The (100) facet of BaAgGaGe2 (space group I-4m2) (9.2 Å thick) was studied in DFT (LDA), where its density of states within about 0.2 eV of the Fermi level equals 0.398 states/eV per atom. The (110) facet of AuCu3 (space group Pmmm) (8.6 Å thick) was studied in DFT-r2SCAN, where its density of states within about 0.2 eV of the Fermi level equals 0.300 states/eV per atom. Within vdW-DF-cx, the (0001) facet of Ni3Ge2 (space group R-3m) (12.2 Å thick) is found to have a density of states within about 0.2 eV of the Fermi level of 0.611 states/eV per atom. Within DFT-PBEsol, the (001) facet of Zr2RhAu6 (space group C2/m) (18.7 Å thick) is found to have a density of states within about 0.2 eV of the Fermi level of 0.489 states/eV per atom. A 2D sheet of cobalt(II) telluride (CoTe) (space group P4/nmm) (1-layer) was studied in DFT-r2SCAN, where its density of states within about 0.2 eV of the Fermi level equals 1.163 states/eV per atom. Within DFT-r2SCAN, the (100) facet of Mg2Ir2Si (space group P4/mbm) (9.1 Å thick) (remark: doubtful) is found to have a density of states within about 0.2 eV of the Fermi level of 0.474 states/eV per atom. ScPtCu (space group I4mm) was studied in BEEF-vdW, where its density of states within about 0.2 eV of the Fermi level equals 0.528 states/eV per atom and its mean Fermi velocity equals 4.272 10⁵ m/s. Within DFT-PBEsol, the (110) facet of RhPt4 (space group I4/m) (13.1 Å thick) is found to have a density of states within about 0.2 eV of the Fermi level of 1.782 states/eV per atom. Within DFT-PBEsol, the (11-20) facet of PdAuNiSn2 (space group P3m1) (8.7 Å thick) is found to have a density of states within about 0.2 eV of the Fermi level of 0.510 states/eV per atom. A 2D sheet of NbMoS2Se2 (space group Cm) (2 layers thick) was studied in rVV10, where its density of states within about 0.2 eV of the Fermi level equals 0.620 states/eV per atom. Within DFT-PBEsol, the (101) facet of RhNi4 (space group I4/mmm) (10.0 Å thick) is found to have a density of states within about 0.2 eV of the Fermi level of 1.693 states/eV per atom, a spin polarisation near the Fermi level of -53.84 % and a largest spin moment on one atom of 0.801 μB. MgLa2Al (space group P4/mmm) was studied in DFT-r2SCAN, where its density of states within about 0.2 eV of the Fermi level equals 0.837 states/eV per atom and its mean Fermi velocity equals 2.684 10⁵ m/s. A (100) slab of BaPdInSn2 (thickness: approx. 10 Å, indexing: ordered cell, substitution: Cd for outermost In) was studied in DFT-HSE06 (remark: doubtful), where its density of states within about 0.2 eV of the Fermi level equals 0.290 states/eV per atom. The (100) facet of V7Rh (space group I4/mmm) (8.4 Å thick) was studied in DFT-r2SCAN, where its density of states within about 0.2 eV of the Fermi level equals 1.032 states/eV per atom. Within DFT-r2SCAN, the (11-20) facet of In2TeSe (space group R-3m) (6.4 Å thick) is found to have a density of states within about 0.2 eV of the Fermi level of 0.388 states/eV per atom. A (100) slab of Co3PtPd2 (thickness: approx. 11 Å, indexing: ordered cell, substitution: Ni for outermost Pd) was studied in DFT-PBEsol, where its density of states within about 0.2 eV of the Fermi level equals 1.186 states/eV per atom, its spin polarisation near the Fermi level equals -72.45 % and its largest spin moment on one atom equals 1.940 μB.